{"compound": "non-crystalline HfAl2O5", "system": "one Kr atom, at one cell's bottleneck, in a ring of 1 Al, 4 Hf and 5 O atoms, centred 1.61 Å from the nearest atom of the undisturbed glass, closest contact Kr to Al 2.43 Å", "method": "r²SCAN+rVV10", "remark": "a learned potential made the glass; bonds of the glass change; a lower path may be missing", "hop distance over the barrier [Å]": 2.8, "maximum net displacement of a glass atom in the jump over the barrier [Å]": 1.2, "E_TS − E(shallower site) for that single hop at coarser settings [eV]": 0.10, "diffusion barrier of that individual hop from its more stable site, with coarser settings [eV]": 4.14}
{"compound": "non-crystalline La2Si2O7", "system": "one Ar atom, at one cell's bottleneck, in a ring of 2 La, 4 Si and 6 O atoms, centred 1.58 Å from the nearest atom of the undisturbed glass, closest contact Ar to Si 2.64 Å", "method": "r²SCAN+rVV10", "remark": "a learned potential made the glass; bonds of the glass change; one of the path's saddles is unconfirmed, so the barrier may be too low", "hop distance over the barrier [Å]": 4.7, "maximum net displacement of a glass atom in the jump over the barrier [Å]": 1.7, "E_TS − E(shallower site) for that single hop at coarser settings [eV]": 0.17, "diffusion barrier of that individual hop from its more stable site, with coarser settings [eV]": 3.05}
{"compound": "non-crystalline MgAl2O4", "system": "one H2 molecule, at one cell's bottleneck, in a ring of 4 Al and 4 O atoms, centred 1.66 Å from the nearest atom of the undisturbed glass, closest contact H to O 1.93 Å", "method": "r²SCAN+rVV10", "remark": "a learned potential made the glass; bonds of the glass change; a lower path may be missing", "hop distance over the barrier [Å]": 4.2, "maximum net displacement of a glass atom in the jump over the barrier [Å]": 0.3, "E_TS − E(shallower site) for that single hop at coarser settings [eV]": 1.14, "diffusion barrier of that individual hop from its more stable site, with coarser settings [eV]": 1.20}
{"compound": "non-crystalline TiSi2O6", "system": "one CO molecule, at one cell's bottleneck, in a ring of 1 Ti, 7 Si and 8 O atoms, centred 1.7 Å from the nearest atom of the undisturbed glass, closest contact O to O 2.58 Å", "method": "r²SCAN+rVV10", "remark": "a learned potential made the glass", "hop distance over the barrier [Å]": 6.6, "maximum net displacement of a glass atom in the jump over the barrier [Å]": 0.8, "E_TS − E(shallower site) for that single hop at coarser settings [eV]": 0.95, "diffusion barrier of that individual hop from its more stable site, with coarser settings [eV]": 1.16}
{"compound": "non-crystalline ZrSiO4", "system": "one N2 molecule, at one cell's bottleneck, in a ring of 5 Zr, 4 Si and 9 O atoms, centred 1.87 Å from the nearest atom of the undisturbed glass, closest contact N to O 2.45 Å", "method": "r²SCAN+rVV10", "remark": "a learned potential made the glass; bonds of the glass change", "hop distance over the barrier [Å]": 4.9, "maximum net displacement of a glass atom in the jump over the barrier [Å]": 0.2, "E_TS − E(shallower site) for that single hop at coarser settings [eV]": 0.87, "diffusion barrier of that individual hop from its more stable site, with coarser settings [eV]": 0.89}